formula; space group; case; method; remark; result
an isolated pair of neutral Nb and Tl atoms; -; lowest electronic state found, head-on collision, by centre-of-mass energy; scalar-relativistic r2SCAN; "not checked against measurements; lacks spin-orbit coupling, which matters here"; "distance of closest approach at 1 eV 2.160 angstrom; distance of closest approach at 3 eV 2.043 angstrom; distance of closest approach at 10 eV 1.818 angstrom; distance of closest approach at 30 eV 1.552 angstrom; distance of closest approach at 100 eV 1.247 angstrom"
gas-phase reaction Cu(acnac) → Cu + acnac; -; acnac: 4-methylamino-3-penten-2-onato; PBE0-D3(BJ); -; "Cu-N bond length to the leaving ligand in the reactant 1.849 angstrom; Cu-O bond length to the leaving ligand in the reactant 1.866 angstrom; total Wiberg-Mayer bond order to the leaving ligand 0.69; Bader charge of the leaving ligand in the reactant -0.63 e; electronic dissociation energy to unrelaxed fragments 386 kJ/mol"
diamond cubic Si; Fd-3m, No. 227; complex formed by substitutional sulfur and substitutional boron, charge 0, spin 1/2, about C3v symmetry, nucleus: Si with 4 Si at 2.35 to 2.38 Å, 3.79 Å from the atom with the most spin, mean of 6 alike; DD-PBE0 on HSE06 geometries; probably depends on the cell's size; spin density integrated over the atom's Voronoi cell 0.011 electrons
SiO2 (amorphous, surface OH: 4.1 nm⁻²); -; "band of the skeletal bend at Si bonded to C and three O (mixed with the antisymmetric Si-O stretch of O bonded to C and Si; one mode per cell) at the reacting site after the step O-H* + Si(nPr)(OMe)3 → O-Si(nPr)(OMe)2* + MeOH, 1.5 nm² cell"; rev-vdW-DF2; "such values missed their lab check in r2SCAN+rVV10; one small patch, and a learned potential made the glass; the product may have lower forms"; harm. freq. 806 cm^-1
beta-Si3N4; P63/m; As on N's site, charge -1, spin 1/2, on the N site with 3 Si at a mean 1.74 Å, about C1 symmetry, nucleus: Si with 4 N at 1.70 to 1.73 Å, 4.75 Å from the atom with the most spin; DD-PBE0 on HSE06 geometries; this charge is never the stable one; spin density integrated over the atom's Voronoi cell 0.018 electrons
clean Mo(110) surface; -; "H2 adsorbed on a full inhibitor layer of methanethiol (bound by MeSH → CH3S* + ½ H2; 7.8 per nm²), 1.54 nm² cell"; r2SCAN+rVV10; -; "shortest H–H distance between the molecule and the surface 2.61 angstrom; q_Bader of the adsorbed molecule 0.00 e"
clean α-Al2O3(0001); -; "F atom (in F5Mo; bonded to Mo, and to Al of the surface; one of 3 alike) of the adsorbed product of the step MoF6 → MoF5* + F*, coverage 0.73 per nm²"; PBEsol ΔSCF on r2SCAN+rVV10 geometries; "not checked against measurements; the product may have lower forms; less sure, as electrons probably drifted into a level that the hole pulls down"; F 1s BE shift (reference: F attached to Mo in MoF6 vapor) -2.24 eV
gas-phase ligand exchange Ru(C2H5)Cp(CO)2 + AlCl3 → RuCpCl(CO)2 + Al(C2H5)Cl2; -; -; transition-state theory with Eckart tunneling on PBE0-D3(BJ)//ωB97X-D3(BJ); not checked against measurements; "log10 k_HPL at 100 °C (k in cm³/molecule/s) -20.4; log10 k_HPL at 200 °C (k in cm³/molecule/s) -19.3; log10 k_HPL at 300 °C (k in cm³/molecule/s) -18.7; log10 k_HPL at 400 °C (k in cm³/molecule/s) -18.2"
C2H5/θ-CuAl2(001) (Al termination, N precoverage 10.9 nm⁻²); -; 1.46 nm² cell; RPBE//rev-vdW-DF2; "the same calculation in rev-vdW-DF2 missed its lab check on clean surfaces; the surface itself rearranges; may include a further rebuilding of the surface"; "formation energy (reference species: CH4(g), H2(g)) 1.70 eV; change in E_ads with respect to the pristine surface (positive = less strongly bound) 0.34 eV"
Cl/ZrSi2(021) adatom layer (Si-terminated substrate, axes c < a < b); -; 0.92 nm² cell; r2SCAN+rVV10//rev-vdW-DF2; "not checked against measurements; the surface itself rearranges; lies above a mixture of thinner and denser layers in rev-vdW-DF2"; mean energy of formation per adsorbate from Cl2(g) at 7.6 per nm² -2.26 eV
Al segregated at the Σ9 (221)[1-10] symmetric tilt grain boundary in fcc Rh; -; one solute atom per 0.87 nm²; r2SCAN meta-GGA; this method missed its lab check; E_seg at the most favorable segregation site, relative to a substitutional site in bulk Rh (negative if bound) -0.09 eV
ZrO2 (polar orthorhombic Pca2₁) doped with Sr on 3.12% of the cation sublattice and charge-balanced by vacancies on 1.56% of O sites; -; (001) film at -1% biaxial strain, one quasi-random Zr31SrO63 cell, single domain, axis 1 the long one and 3 along the polarization as counted from fluorite; r2SCAN+rVV10; not checked against measurements; effective piezoelectric coefficient d33,f of a clamped film along the film normal -3.58 pm/V
amorphous oxide of In and Zn in the atomic ratio 1:1; -; "O atom (bonded to 3 In and 1 Zn; 2.61 Å from the defect) at an O vacancy (charge +2; the missing O was bonded to 2 In and 2 Zn; nearest metals Zn at 2.3 Å, In at 2.5 Å, In at 2.7 Å, Zn at 3.1 Å and Zn at 3.2 Å)"; r2SCAN meta-GGA; "not checked against measurements; a learned potential made the glass; without the cell's charged background, about 0.2 eV higher per unit of positive charge; with the core hole its sign may differ"; "initial-state ΔBE(O 1s) vs. the O mean in the defect-free film 0.32 eV; defect-induced initial-state shift in the O 1s binding energy of the same atom 0.22 eV"
InGaZnO4 (amorphous, low density, 5.53 g/cm³); -; Zn atom (bonded to 4 O at 1.89 to 2.40 Å), defect-free, quenched sample 8; r2SCAN with semicore states; "such values missed their lab check; a learned potential made the glass"; ⁶⁷Zn C_Q 42.2 MHz
MoBr2* → MoBr* + Br* on O-precovered, Si-terminated tetragonal MoSi2(112) (12.1 O/nm²); -; 1.24 nm² cell; RPBE//rev-vdW-DF2; "the surface itself rearranges; a bond is so stretched that an adsorbate may be little more than its pieces; the layer has a lower arrangement that the search missed; the saddle has no imaginary mode on a rigid slab; may include a further rebuilding of the surface"; barrier height from the adsorbed reactant to the transition state 0.90 eV
reaction Ir(acac)* → Ir(CH3C(O)CC(CH3)O)* + H* on Ir(111); -; acac: acetylacetonate; RPBE//rev-vdW-DF2; this method puts whole depositions too far uphill; reaction energy with each species adsorbed separately 0.08 eV
amorphous HfO2 with 6.7 OH per 100 Å² of surface; -; "(cyclopentadienyl)tris(dimethylamido)hafnium adsorbed on a full inhibitor layer of butylphosphonic acid (bound by BuPO3H2 + OH* → PC4H10O3* + H2O; 3.3 per nm²), less one molecule per cell,, 1.19 nm² cell"; ωB97M-V//r2SCAN+rVV10; "not checked against measurements; one patch of a glass that a learned potential made"; non-dissociative adsorption energy (negative if bound) -1.33 eV
bare Pt(111); -; HfI4 adsorbed, 1.07 nm² cell; r2SCAN+rVV10; its electronic state is in doubt; "μ_cell(after adsorption) − μ_cell(before adsorption), positive for the positive end outward 0.33 e Å; ΔΦ_ads -0.57 eV; ΔZPE for adsorption 0.01 eV; harmonic adsorption entropy at 250 °C and 1 bar -192 J/(mol K)"
the sixth intermediate in the aqueous cleavage of the Si-N bond of Si(NH2)3-N(CH3)SiH3 (a cluster model of SiCN) by water (helped by H3PO4); -; "3 further explicit waters, etchant at 1 mol/L, associative path; at this point: adduct"; ωB97M-V/SMD//B3LYP-D4; -; "Wiberg bond index of the Si–N bond to the leaving group 0.80; charge of the central Si in Knizia's intrinsic atomic orbital scheme 1.76 e; intrinsic atomic orbital (IAO) charge of the departing nitrogen -1.01 e; WBI(Si–O, new bond) 0.78"
an O vacancy in amorphous In-Ga oxide (In:Ga = 2:1); -; 180-atom sample no. 1; HISS; "a learned potential made the glass; not checked against measurements"; long-range diffusion barrier relative to the most stable site, q = +2 1.38 eV
Si0.5Ge0.5(100) 2×1 with a single H bonded to each dimer atom; -; etch step (*Ge)(*GeH)(*Si)SiF + HF(g) → (*Ge)(*Si)SiF2 + *GeH2 (HF breaking the Si-Ge dimer bond), at a site where one Si atom starts bonded to F at 1.61, Si at 2.36, Ge at 2.39, Ge at 2.45 Å, 1.22 nm² cell; transition-state theory on RPBE//r2SCAN+rVV10; "r2SCAN+rVV10 missed its lab check on barriers; one random arrangement of the alloy"; "log10 of the rate per vacant site in s⁻¹ for barrier crossing from the gas phase, 1 Torr and 25 °C -18.5; log10 of the rate per vacant site in s⁻¹ for barrier crossing from the gas phase, 1 Torr and 250 °C -9.2; log10 of the rate per vacant site in s⁻¹ for barrier crossing from the gas phase, 1 Torr and 600 °C -4.1"
aqueous cleavage of the Si-O bond of Si(C3H7)(OH)2-OSiH3 (a cluster model of a low-k film or a silane's monolayer) by F⁻; -; 3 further explicit waters, etchant at 1 mol/L, associative path; LC-ωPBE-D3(BJ)/SMD//B3LYP-D4; this method missed its lab check; "Gibbs energy change ΔG for forming the prereaction complex from the separated reactants at 25 °C 27.2 kJ/mol; Gibbs energy of activation Δ‡G for TS1 measured from the isolated reactants (formation of the Si-F bond, 25 °C) 69.2 kJ/mol; ΔG_IM relative to the sum of the isolated reactants (adduct intermediate, T = 25 °C) 55.3 kJ/mol; G(TS2) − G(separated reactants) for the Si–O bond-breaking step at 25 °C 77.0 kJ/mol; ΔG(separated reactants → product complex) at 25 °C 44.0 kJ/mol"
reaction Ni(CH3NC(CH2)NCH3)(Me-amd)* → Ni(Me-amd)* + CH3NC(CH2)NCH3* on Si-terminated NiSi2(111); -; Me-amd: N,N'-dimethylacetamidinate; rev-vdW-DF2; this method missed its lab check; barrier height from the adsorbed reactant to the transition state 0.14 eV
gaseous WBr2⁺; -; quartet, cation of: tungsten dibromide; ωB97X-D3(BJ); -; ZPE 0.043 eV
gas-phase reaction Hf(CH3O)(MeCp)2(CH3) → Hf(MeCp)2(CH3) + CH3O; -; -; a collision-limit estimate on PBE0-D3(BJ) with Lindemann falloff; not checked against measurements; log10 of the upper-bound first-order rate constant (s⁻¹) at 300 °C under 100 Pa of N2 -19.0
H substituting for one Cu atom in the first layer of the Cu(111) surface; -; H sits at the side of the vacancy, whose formation is included; rev-vdW-DF2; "this method missed its lab check on pure metals; metastable, as the impurity lies lower away from the site"; "substitution energy (H taken from gaseous ½ H2, Cu returned to solid Cu) 1.00 eV; impurity segregation energy, E(this site) − E(same site type 4.1 Å deep) -0.29 eV"
the gas-phase reaction Mg(NEtMe)2 + NH3 → Mg(NH2)(NEtMe) + HNEtMe; -; -; r2SCAN-D4//PBE0-D3(BJ); "not checked against measurements; the saddle lies below the separated products; the reactants first form a complex; the barrier from the reactants' complex may be much higher"; one-step activation enthalpy at 298 K relative to the separated reactants -65.0 kJ/mol
amorphous SiOCN with 11% H (modelled as Si40O40N18C10H14); -; reaction Si-C + H2 → Si-H + H-C of one molecule with one Si-C bond, at one 1.93 Å bond picked as typical, with the attacked Si bonded to 1 O, 1 N and 2 C, and the leaving C to 4 Si at angles of 102°, 107° and 113° to the bond, with the molecule beside it, before it reacts; r2SCAN+rVV10; the glass is a bond-switching model; "net Bader charge of the silicon atom under attack 2.90 e; Bader charge q(C) of the leaving atom -2.74 e; Bader charge of the molecule's attacking hydrogen -0.10 e; net Bader charge on the transferring H 0.03 e"
the gas-phase dissociative ionization e⁻ + TiCl2I → TiCl2 + I⁺ + 2 e⁻; -; -; ωB97M-V//ωB97X-D3(BJ); "not checked against measurements; includes a large, rough spin-orbit shift"; 0 K thermochemical limit for the reaction 13.13 eV
adsorbed AlCl3 on clean anatase-TiO2(001); -; coverage 0.78 per nm², intact; ωB97M-V//r2SCAN+rVV10; "not checked against measurements; partly dissociated, with a bond stretched by over 18%; the real surface's reconstruction is left out; counts from the monomer, though the vapour can be largely dimers; a bond of the surface opens"; adsorption energy (negative if bound) -4.44 eV
amorphous oxide of In and Zn in the atomic ratio 2:1; -; "O atom (bonded to 4 In; 3.07 Å from the defect) at an O vacancy (charge +2; the missing O was bonded to 4 In; nearest metals In at 2.0 Å, In at 2.1 Å, In at 2.3 Å, In at 2.6 Å and In at 3.4 Å)"; r2SCAN meta-GGA; "not checked against measurements; a learned potential made the glass; without the cell's charged background, about 0.2 eV higher per unit of positive charge; with the core hole its sign may differ"; "initial-state ΔBE(O 1s) vs. the O mean in the defect-free film -0.69 eV; defect-induced initial-state shift in the O 1s binding energy of the same atom -0.02 eV"
monoclinic ZrO2; -; arsenic on the oxygen site, charge 0, spin 1/2, on the O site with 3 Zr at a mean 2.09 Å, about C1 symmetry, nucleus: Zr with 6 O at 2.07 to 2.29 Å and 1 As at 2.53 Å, 2.53 Å from the atom with the most spin; r2SCAN on HSE06 geometries; "this charge is never the stable one; the isotropic part is numerically unsure by about 3 MHz; the isotropic part lacks core polarization; in a test radical the isotropic part was over 25% off the all-electron value"; isotropic ⁹¹Zr HFCC -49.2 MHz